When the reaction H* + H* → H2(g) (recombinative desorption) at the two atoms of one dimer (Si-H and Si-H) on H-covered Si(001)-2×1, with one Sn atom in the nearest like top site that isn't bonded to the site (2.36 nm² cell) is calculated with HSE06-D3(BJ)//r2SCAN+rVV10 (remark: not checked against measurements), the reaction energy (to the separated products) is 2.19 eV, the reaction energy (to the adsorbed products, before desorption) is 2.11 eV and the desorption energy of the gaseous product is 0.08 eV. When a Be dopant on an Al site (Be_Al) in sapphire (Al2O3) (charge -1) is calculated with DFT (r2SCAN) (remark: such values missed their lab check, which had only other elements), the initial-state Al 2p binding-energy shift from the perfect crystal (mean over 3 atoms 2.9 Å from the defect's centre) is -0.50 eV, the initial-state Al 2p binding-energy shift from the perfect crystal (mean over 3 atoms 3.0 Å from the defect's centre) is -0.29 eV, the initial-state Al 2p binding-energy shift from the perfect crystal (one atom 3.1 Å from the defect's centre) is -0.99 eV and the initial-state Al 2p binding-energy shift from the perfect crystal (mean over 3 atoms 3.9 Å from the defect's centre) is -0.67 eV. When the Pd + Te system (two neutral atoms in free space) (lowest electronic state found, positive if the Te end is positive) is calculated with scalar-relativistic r2SCAN, the dipole moment (1.4 Å apart) is -0.17 D, the dipole moment (1.5 Å apart) is -0.67 D, the dipole moment (1.6 Å apart) is -0.98 D, the dipole moment (1.8 Å apart) is -1.31 D, the dipole moment (2 Å apart) is -1.47 D and the dipole moment (2.2 Å apart) is -1.57 D. When the gas-phase dissociation Ir(EtCp)(cod) → Ir(EtCp) + cod (cod: 1,5-cyclooctadiene) is calculated with B2GP-PLYP-D3(BJ)//ωB97X-D3(BJ) (remark: not checked against measurements), the bond dissociation energy at 0 K is 5.67 eV. When the As-B pair (As_Si–B_Si) in 4H-SiC (in its lowest form at each charge) is calculated with hybrid DFT (HSE06) (remark: not checked against measurements), the lowest principal value of the elastic dipole (positive if it expands the crystal) (charge 0) is -7.0 eV, the middle principal value of the elastic dipole (positive if it expands the crystal) (charge 0) is -7.0 eV and the highest principal value of the elastic dipole (positive if it expands the crystal) (charge 0) is -6.4 eV. When the gas-phase reaction Hf(N(CH3)2)3Cp + Si(NH2)4 → Hf(NHSi(NH2)3)(N(CH3)2)2Cp + HN(CH3)2 (second reactant: a molecular model of an amino group; surface modeled: silicon nitride) is calculated with PW6B95-D3(BJ)//ωB97X-D3(BJ) (remark: not checked against measurements; another of the model's groups binds in the highest saddle, which may lie too low), the activation enthalpy at 298 K (from separated reactants, singlet path) is -7.9 kJ/mol. When a struck C lattice atom in C (space group Fd-3m) (bonded to 4 C, 184-atom cell at 0 K, kicked along [0.69 1 -0.38], 54° from pointing at a bonded neighbour, on a line that passes 0.8 Å from the C atom 4.3 Å ahead, one trajectory after a recoil of 46.9 eV) is calculated with DFT (r2SCAN) (remark: not checked against measurements; run without spin, though a magnetic state lies lower), the energy stored in the relaxed damage is 19.00 eV. We ran RPBE//rev-vdW-DF2 on Al(iPr-amd)(CH3)2 on the Al/Ni-terminated NiAl(110) surface (iPr-amd: N,N'-diisopropylacetamidinate) (remark: the same calculation in rev-vdW-DF2 missed its lab check) and found that its adsorption energy (negative if bound) is 0.44 eV and its formation energy (against Al(s), CH4(g), NH3(g) and H2(g)) is 9.04 eV. When a Zn atom (bonded to 4 O; 3.66 Å from the defect) (the lower in coupling of 2 such) at interstitial H (charge -1; as H on metal; nearest metals Ga at 1.6 Å, Ga at 2.1 Å, Zn at 3.3 Å, In at 3.3 Å and Ga at 3.3 Å) in amorphous InGaZnO4 (a-InGaZnO4) is calculated with LAK on r2SCAN geometries (remark: such values missed their lab check; a learned potential made the glass; usually not the lowest form at this charge), the quadrupole coupling C_Q of ⁶⁷Zn is -23.5 MHz. We ran scalar-relativistic r2SCAN on the F + Ru system (two neutral atoms in free space) (lowest electronic state found) and found that its highest occupied orbital energy (0.5 Å apart) is -4.69 eV, its highest occupied orbital energy (0.6 Å apart) is -4.32 eV, its highest occupied orbital energy (0.7 Å apart) is -4.01 eV, its highest occupied orbital energy (0.8 Å apart) is -3.78 eV, its highest occupied orbital energy (0.9 Å apart) is -3.64 eV and its highest occupied orbital energy (1 Å apart) is -3.75 eV. When substitutional Zr at the N site in a freestanding β-ZrNCl monolayer is calculated with rev-vdW-DF2 (remark: a shallow level, mostly set by the cell's size; depends on the cell's size; the same atoms are lower as another defect; such values missed their lab check), the transition level above valence band (+1/0) is 1.60 eV, the transition level below conduction band (+1/0) is 0.31 eV and the transition level relative to the vacuum level (+1/0) is -5.28 eV. We ran CCSD(T)//ωB97X-D3(BJ) on the gas-phase dissociation MeCpH → MeCp + H (parent molecule: 1-methylcyclopentadiene) (remark: not checked against measurements) and found that its bond dissociation energy at 0 K is 3.45 eV. We ran r2SCAN+rVV10 on the reaction Si-F + HCl → Si-Cl + HF of one molecule with one Si-F bond in amorphous Si36F8O68 representing fluorosilicate glass (SiOF) with 7 at.% F (at one 1.58 Å bond picked for a low product, with the attacked Si bonded to 1 F and 3 O, and the leaving F to 1 Si) (remark: not checked against measurements; the glass is a bond-switching model) and found that its energy of the molecule beside the bond before it reacts (relative to the free gas and the empty glass) is -0.39 eV. We ran rev-vdW-DF2 on the reaction 2 Ni(iPr-dad)2(g) + SiCl4(g) → Ni2Si(s) + 4 CH3CN(g) + 10 C2H4(g) + 4 HCN(g) + 2 H2(g) + 4 HCl(g) (iPr-dad: 1,4-diisopropyl-1,4-diazabutadiene) (remark: this method missed its lab check, putting depositions too far uphill) and found that its electronic reaction energy is 19.84 eV, its reaction free energy with each gas at 1 bar (200 °C) is 1.18 eV, its reaction free energy with each gas at 1 bar (300 °C) is -2.22 eV and its reaction free energy with each gas at 1 bar (400 °C) is -5.60 eV. When the gallium phosphide GaP (space group F-43m) (in tension along [111], other stresses relaxed) is calculated with DFT-PBEsol, the true tensile stress (at 15% tensile strain) is 16.0 GPa, the true tensile stress (at 16% tensile strain) is 16.1 GPa, the true tensile stress (at 17.5% tensile strain) is 15.9 GPa and the true tensile stress (at 20% tensile strain) is 14.6 GPa. We ran LAK on r2SCAN geometries on Si3Ge (P-4m2) with Bi on 0.694% of the Si sites (2.5×10²⁰ cm⁻³) (ordered alloy, periodic array of neutral dopants, site beside 2 Si and 2 Ge, at the undoped r2SCAN lattice, site symmetry mm2, no spin-orbit coupling) (remark: the same calculation in HSE06 missed its lab check; another form is close in energy, and other methods may prefer it; the sampled k-points may miss some valleys) and found that its Fermi level above the valence band edge is 1.134 eV, its optical effective mass of the electrons is 0.462 m_e and its unscreened plasma energy is 0.866 eV.